Calculated properties

hybrid DFT (HSE06) gives Cu₂CdSiS₄ (I4̄2m) a calculated minimum direct band gap of 2.33 eV and a calculated fundamental gap including spin–orbit effects of 2.31 eV. In experiments on Cu2CdSiS4 (orthorhombic, Pmn21), the band gap is 2.45 eV. DFT (r2SCAN) gives Pr3AsSe2 (Immm) (remark: 4f moments left out) a total magnetic moment per atom of 0.0 Bohr magnetons per atom. r²SCAN+rVV10 gives the ZnAuGaS₃(100) surface (P1) (remark: may be polar) a surface formation energy of 0.6 J m-2. an optimally tuned hybrid (PBE-based) predicts that Tl₂Re₃S₆ (C2/c) has an optimally tuned αSR of 19.3 % and a spread Ω of the Wannier function used in the optimal tuning of 2.97 Å².